Calculated properties

At the LAK on r²SCAN geometries level, an O atom (bonded to 2 In, 1 Ga and 1 Zn; 3.07 Å from the defect) at an O vacancy holding two H (charge +2; as one H on metal and a hydroxyl; the missing O was bonded to 1 Ga and 3 Zn; nearest metals Zn at 1.8 Å, Zn at 1.9 Å, Zn at 2.7 Å, Ga at 3.1 Å and In at 3.4 Å) in InGaZnO4 in the amorphous phase (remark: such values missed their lab check; a learned potential made the glass) shows a ¹⁷O C_Q of -1.31 MHz.